DFT results

Q: What does PBE+U give for monoclinic Li₄Ti₃Cr₅O₁₆ [Cm]?
A: The formation energy from the elements is -2.7 eV atom⁻¹.

Task: estimate the HSE06@PBE result for monoclinic KHAs₂O₆ [P2₁/c] (+3.6% biaxial strain in the (100) plane, other dimensions held).
Answer: computed energy gap 4.4 eV